First-principles data

When the reaction O-H* + O-WF5* → (O)2WF4* + HF (later ligand exchange; following O-H* + WF6 → O-WF5* + HF; the grafted W is bonded to one O of the surface) on α-cristobalite SiO2(101) surface with a single-silanol density of 4.9 nm⁻² (1.63 nm² surface cell) is calculated with rev-vdW-DF2//r²SCAN+rVV10 (remark: r2SCAN+rVV10 missed its lab check on barriers), the activation barrier is 1.33 eV and the reverse barrier height with respect to the products in their adsorbed state is 0.40 eV.
When the etch step (*N)2(*NH)SiCl + HF(g) → (*N)(*NH)SiClF + *NH (HF breaking the Si-N back bond (to *N)) on β-Si3N4(0001) with 6.0 Cl and 6.0 NH per nm² (1.50 nm² cell) is calculated with RPBE//r²SCAN+rVV10 (remark: r2SCAN+rVV10 missed its lab check on barriers; a higher saddle may lie on the way), the barrier height ΔE‡ above the adsorbed pre-reaction complex is 2.12 eV, the transition state energy E_TS referenced to the free reactants is 2.10 eV and the ΔE‡_rev is 1.71 eV.
When the reaction O-H* + Fe(iPr-amd)2 → O-Fe(iPr-amd)* + HiPr-amd (first ligand exchange; iPr-amd = N,N'-diisopropylacetamidinato) on hydroxylated monoclinic HfO2(-111) with 2.3 terminal and 2.3 bridging OH/nm² (1.31 nm² surface cell) is calculated with r²SCAN+rVV10 (remark: this method missed its lab check on barriers; crowded by its periodic images), the ΔE‡ (from the adsorbed state) is 0.52 eV, the relative energy of the transition state (zero = separated reactants) is -1.40 eV and the reverse barrier height with respect to the products in their adsorbed state is 0.93 eV.
When the reaction Cr(CO)6 → Cr(CO)5* + CO (neutral ligand's displacement) on hydroxylated α-Al2O3(0001) with 15.3 bridging OH/nm² (1.37 nm² surface cell) is calculated with HSE06-D3(BJ)//r²SCAN+rVV10 (remark: not checked against measurements; the saddle may be that of another motion), the ΔE‡ (from the adsorbed state) is 1.56 eV, the relative energy of the transition state (zero = separated reactants) is 1.02 eV, the reverse barrier height with respect to the products in their adsorbed state is 0.83 eV and the energetic span of the reaction path, desorption included (largest rise from any state to a later one) is 1.56 eV.